Calculated properties

According to LAK on r2SCAN geometries, an O atom (bonded to 1 Ga and 3 Zn; 2.48 Å from the defect) at an O vacancy (charge 0; the missing O was bonded to 1 Ga and 3 Zn; nearest metals Zn at 1.5 Å, Zn at 1.6 Å, Zn at 1.9 Å, Ga at 2.6 Å and Zn at 3.1 Å) in a-In–Ga–Zn–O with cation ratio In:Ga:Zn = 1:3:6 (remark: such values missed their lab check; a learned potential made the glass; includes a lasting rearrangement of the glass; the sign means little, as η is near 1) has a nuclear quadrupole coupling constant C_Q of ¹⁷O of 2.13 MHz. At the r²SCAN level, an O atom (bonded to 1 Ga and 2 Zn; 2.39 Å from the defect) at an O vacancy (charge 0; the missing O was bonded to 2 Ga and 2 Zn; nearest metals Ga at 1.4 Å, Zn at 1.6 Å, Zn at 2.3 Å, Ga at 2.4 Å and Zn at 3.5 Å) in glassy InGaZnO4 (remark: such values missed their lab check; a learned potential made the glass; the sign means little, as η is near 1) shows a nuclear quadrupole coupling constant C_Q of ¹⁷O of 4.07 MHz and an asymmetry parameter η of the electric field gradient tensor of 0.91. According to HSE06 on r2SCAN geometries, an O atom (bonded to 1 In, 1 Ga and 2 Zn; 3.88 Å from the defect) at interstitial H (charge +1; as a hydroxyl; nearest metals Zn at 2.2 Å, Ga at 2.4 Å, Zn at 2.4 Å, In at 2.6 Å and In at 2.8 Å) in amorphous In-Ga-Zn oxide (In:Ga:Zn = 2:1:1) (remark: such values missed their lab check; a learned potential made the glass; the sign means little, as η is near 1) has a nuclear quadrupole coupling constant C_Q of ¹⁷O of -2.64 MHz. According to HSE06 on r2SCAN geometries, an O atom (bonded to 1 In and 2 Ga; 2.11 Å from the defect) at interstitial H (charge -1; as a hydroxyl; nearest metals Zn at 2.5 Å, Ga at 2.5 Å, In at 2.7 Å, Ga at 2.8 Å and Ga at 2.8 Å) in a-In–Ga–Zn–O with cation ratio In:Ga:Zn = 2:2:1 (remark: such values missed their lab check; a learned potential made the glass; metals trap two of the electrons, and in HSE06 such forms are almost never as stable as charge +1) has a nuclear quadrupole coupling constant C_Q of ¹⁷O of 4.45 MHz. According to HSE06 on r2SCAN geometries, an O atom (bonded to 1 In, 1 Ga and 1 Zn at 1.88 to 2.10 Å) in a-In–Ga–Zn–O with cation ratio In:Ga:Zn = 1:3:2 (quenched sample no. 2, free of defects) (remark: such values missed their lab check; a learned potential made the glass) has a nuclear quadrupole coupling constant C_Q of ¹⁷O of 5.42 MHz. According to LAK on r2SCAN geometries, an O atom (bonded to 2 Ga and 1 Zn; 2.53 Å from the defect) at an O vacancy (charge +2; the missing O was bonded to 1 Ga and 3 Zn; nearest metals Zn at 2.3 Å, Zn at 2.4 Å, Ga at 2.7 Å, Zn at 2.7 Å and Zn at 3.2 Å) in a-GaZnO (Ga:Zn = 1:5) (remark: such values missed their lab check; a learned potential made the glass) has a nuclear quadrupole coupling constant C_Q of ¹⁷O of 3.84 MHz. At the HSE06 on r2SCAN geometries level, an O atom (bonded to 2 In and 1 Ga at 1.82 to 2.11 Å) in a-InGaO (In:Ga = 1:1) (quenched sample no. 4, free of defects) (remark: such values missed their lab check; a learned potential made the glass) shows a nuclear quadrupole coupling constant C_Q of ¹⁷O of 4.47 MHz. According to r²SCAN, an O atom (bonded to 2 In and 2 Ga; 2.79 Å from the defect) at interstitial H (charge -1; as H on metal; nearest metals In at 1.8 Å, In at 2.0 Å, Ga at 2.8 Å, In at 3.0 Å and In at 3.6 Å) in a-InGaO (In:Ga = 1:2) (remark: such values missed their lab check; a learned potential made the glass; usually not the lowest form at this charge; includes a lasting rearrangement of the glass) has a nuclear quadrupole coupling constant C_Q of ¹⁷O of 3.02 MHz and an asymmetry parameter η of the electric field gradient tensor of 0.83. At the LAK on r2SCAN geometries level, an O atom (bonded to 2 In and 2 Zn at 1.94 to 2.31 Å) in a-InZnO (In:Zn = 1:3) (quenched sample no. 3, free of defects) (remark: such values missed their lab check; a learned potential made the glass) shows a nuclear quadrupole coupling constant C_Q of ¹⁷O of 3.31 MHz. According to r2SCAN with semicore states, an O atom (bonded to 4 In at 2.14 to 2.26 Å) in glassy In2O3 (quenched sample no. 3, free of defects) (remark: such values missed their lab check; a learned potential made the glass) has a nuclear quadrupole coupling constant C_Q of ¹⁷O of -2.16 MHz. At the r²SCAN level, an O atom (bonded to 1 Ga and 3 Zn at 1.87 to 2.26 Å) in a-In–Ga–Zn–O with cation ratio In:Ga:Zn = 3:1:2 (quenched sample no. 5, free of defects) (remark: such values missed their lab check; a learned potential made the glass) shows a nuclear quadrupole coupling constant C_Q of ¹⁷O of -3.87 MHz and an asymmetry parameter η of the electric field gradient tensor of 0.73. According to r²SCAN, an O atom (bonded to 2 In and 1 Ga; 2.96 Å from the defect) at interstitial H (charge -1; as H on metal; nearest metals In at 1.8 Å, In at 1.8 Å, In at 3.2 Å, In at 3.3 Å and In at 3.5 Å) in a-In–Ga–Zn–O with cation ratio In:Ga:Zn = 10:1:1 (remark: such values missed their lab check; a learned potential made the glass; usually not the lowest form at this charge; includes a lasting rearrangement of the glass) has a nuclear quadrupole coupling constant C_Q of ¹⁷O of 4.18 MHz and an asymmetry parameter η of the electric field gradient tensor of 0.45. At the LAK on r2SCAN geometries level, an O atom (bonded to 3 Ga; 2.40 Å from the defect) at interstitial H (charge -1; as H on metal; nearest metals Ga at 1.5 Å, Ga at 2.9 Å, Ga at 2.9 Å, Ga at 3.0 Å and Ga at 3.3 Å) in amorphous Ga2O3 (remark: such values missed their lab check; a learned potential made the glass; usually not the lowest form at this charge) shows a nuclear quadrupole coupling constant C_Q of ¹⁷O of 5.52 MHz. At the r²SCAN level, an O atom (bonded to 2 In, 1 Ga and 1 Zn at 1.87 to 2.22 Å) in a-In–Ga–Zn–O with cation ratio In:Ga:Zn = 4:2:3 (quenched sample no. 3, free of defects) (remark: such values missed their lab check; a learned potential made the glass) shows a nuclear quadrupole coupling constant C_Q of ¹⁷O of 2.88 MHz and an asymmetry parameter η of the electric field gradient tensor of 0.77. According to LAK on r2SCAN geometries, an O atom (bonded to 1 In, 1 Ga and 2 Zn; 3.26 Å from the defect) at interstitial H (charge -1; as H on metal; nearest metals Zn at 1.5 Å, In at 2.0 Å, In at 3.3 Å, Zn at 3.6 Å and In at 3.7 Å) in a-In–Ga–Zn–O with cation ratio In:Ga:Zn = 1:1:2 (remark: such values missed their lab check; a learned potential made the glass; usually not the lowest form at this charge; includes a lasting rearrangement of the glass) has a nuclear quadrupole coupling constant C_Q of ¹⁷O of 2.26 MHz. At the HSE06 on r2SCAN geometries level, an O atom (bonded to 3 In and 1 Zn; 3.47 Å from the defect) at an O vacancy holding two H (charge +2; as one H on metal and a hydroxyl; the missing O was bonded to 2 In and 2 Zn; nearest metals In at 2.0 Å, Zn at 2.1 Å, In at 2.7 Å, Zn at 3.3 Å and Zn at 3.4 Å) in amorphous In-Zn oxide (In:Zn = 2:1) (remark: such values missed their lab check; a learned potential made the glass) shows a nuclear quadrupole coupling constant C_Q of ¹⁷O of -2.00 MHz.